HfO2/SiO2 on Si(110), O atom (bonded to 2 Si at 1.67 to 1.71 Å with an angle of 121°; 2.6 Å from the defect's centre; 0.9 Å into the amorphous SiO2 from the Si/SiO2 interface at the channel's upper face) at an O vacancy (charge 0; 2.2 Å into the amorphous SiO2 from the SiO2/HfO2 interface nearest the channel's upper face) in a stack
functional: HSE06 ΔSCF
remark: atoms' shifts narrowly missed their lab check; one small model of the interface
O 1s core-level shift (CLS) referenced to the mean binding energy within the a-SiO2 on the channel's upper side in the absence of the defect: -1.81 eV

aqueous cleavage of the Si-O bond of Si(OH)3-OGe(OH)3 (a cluster model of SiGe's oxide) by two HF, 3 extra explicit H2O, [preassociated etchant] = 1 M, associative mechanism
functional: r2SCAN-D4/SMD//B3LYP-D4
remark: this method missed its lab check
ΔG of the reactant complex vs. separated reactants (25 °C): 11.6 kJ/mol
free energy of the Si–F bond-forming transition state TS1 relative to the isolated reactants at 25 °C: 43.7 kJ/mol
G_rel of the intermediate (adduct, 25 °C, separated reactants as reference): 20.9 kJ/mol
relative Gibbs energy of TS2 (Si-O cleavage and H transfer, 25 °C, separated reactants = 0): 31.4 kJ/mol
relative Gibbs energy of the post-reaction complex (25 °C, separated reactants as zero): -10.2 kJ/mol

AlMo3 (space group Pm-3n), Au_{Al}
functional: optB86b-vdW on r2SCAN geometries
remark: not checked against measurements
Au impurity formation energy, referenced to bulk Au and bulk Al: 1.55 eV

amorphous InGaZnO_x (In/Ga/Zn molar ratio 3/2/1), O atom (bonded to 2 In and 1 Ga; 3.01 Å from the defect) at an O vacancy (charge 0; the missing O was bonded to 3 In and 1 Ga; nearest metals Ga at 1.6 Å, In at 2.0 Å, In at 2.6 Å, In at 2.6 Å and In at 3.6 Å)
functional: r²SCAN
remark: such values missed their lab check; a learned potential made the glass
¹⁷O NMR quadrupolar coupling parameter C_Q: 6.04 MHz
EFG asymmetry parameter η: 0.37

amorphous InGaZnO_x (In/Ga/Zn molar ratio 2/3/1), O atom (bonded to 4 In; 3.73 Å from the defect) at an O vacancy (charge +2; the missing O was bonded to 2 In, 1 Ga and 1 Zn; nearest metals In at 2.3 Å, In at 2.6 Å, Zn at 2.7 Å, Ga at 2.7 Å and In at 3.4 Å)
functional: r²SCAN
remark: such values missed their lab check; a learned potential made the glass
¹⁷O NMR quadrupolar coupling parameter C_Q: -1.65 MHz
EFG asymmetry parameter η: 0.49

AlN, Ru_{i}, q = +2, defect density 1×10²⁰ cm⁻³, RTA at 300 K, without phonon-carrier scattering
functional: HSE06 (partly with r2SCAN force constants) + T-matrix and Boltzmann transport
remark: the same calculation in r2SCAN missed its lab check on dopants that give free carriers; the defect's scattering is probably a little low
frequency below which phonons contribute 50% of κL: 3.1 THz
phonon mean free path at 50% cumulative thermal conductivity: 360 nm

thermal ALD of Mo5Si3 on Si-terminated Mo5Si3(110) from MoO2Br2, then SiH4, doses: 10 Pa for 2 s then 100 Pa for 10 s, with 5 s purges
functional: a mean-field microkinetic model on rev-vdW-DF2 (worse than guessing on published processes)
remark: this model missed its lab check; some by-products' volatility is assumed; saturation is unsure, as dense layers rebuild the surface; no growth of Mo5Si3, with solid SiO2 favoured; that may be false, as this functional puts deposition too far uphill
net Mo GPC at 100 °C: 0.00 atoms/nm²
net Si GPC at 100 °C: 0.00 atoms/nm²
net Mo GPC at 200 °C: 0.00 atoms/nm²
net Si GPC at 200 °C: 0.00 atoms/nm²
net Mo GPC at 300 °C: 0.00 atoms/nm²
net Si GPC at 300 °C: 0.00 atoms/nm²

NbN (space group P-6m2), Ag in solid solution, Δμi ≤ 0 and vacancy E_f ≥ 0 as the only bounds on the rich limits, no limits from other compounds
functional: r²SCAN
remark: this method missed its lab check; this route is in doubt
equilibrium Ea for N-vacancy-assisted diffusion from the ground-state site, Nb-rich: 8.32 eV
Q (V_N mechanism, equilibrium, N-rich, from the most stable site): 16.29 eV

a-InGaO (In:Ga = 2:1), O atom (neighbours In at 2.06 Å (which has 5 O), In at 2.15 Å (6 O), In at 2.20 Å (6 O), In at 2.36 Å (6 O)), undefected host, quenched structure no. 3, broadening width 1 eV, energies corrected to reproduce the experimental peak in ZnO
functional: r2SCAN with half a core hole
remark: not checked against measurements; a learned potential made the glass
O K-edge XAS peak cross-section (1st of 3 peaks): 1.11 Mb
X-ray absorption cross-section σ at the 2nd of 3 O K-edge peaks: 0.75 Mb
O K-edge XAS peak height (absolute cross section, 3rd of 3 peaks): 0.98 Mb

TaB2 (space group P6/mmm), migration of the In interstitial
functional: r²SCAN
magnetic moment of the indium atom in the minimum-energy configuration: 0 Bohr magnetons
relaxation volume in the lowest-energy state: 31.2 Å3
shortest In-B distance in the lowest-energy state: 2.10 angstrom
shortest In-Ta distance in the lowest-energy state: 2.65 angstrom

GaN, Li_{Ga}–In_{Ga}, charge -2, Cs symmetry, local vibrational mode: the highest of 9, mostly of atoms other than the defect's Li
functional: r²SCAN
remark: may lie within the host's longitudinal optical band
harmonic ¹⁴N → ¹⁵N isotope shift for an N atom 1.99 Å from the defect Li atom: -10.6 cm⁻¹

O diffusion along the bcc Nb Σ3[1-10](112) STGB
functional: RPBE
remark: the same calculation in r2SCAN missed its lab check
total activation energy for diffusion along [1-10]: 1.33 eV
total activation energy for diffusion along [11-1]: 1.31 eV
minimum activation energy over directions, referenced to bulk diffusion: 0.39 eV
difference between grain-boundary and bulk activation energies plus segregation energy (lowest-barrier direction): 0.15 eV